First-principles data

Q: What does PBEsol give for AgAlCdMnO4 (I-4)?
A: The energy of mixing from AgCd2AlO4 and AgMn2AlO4 in the I-42m structure is -14.42 meV/atom and the Poisson's ratio (Hill average) is 0.440.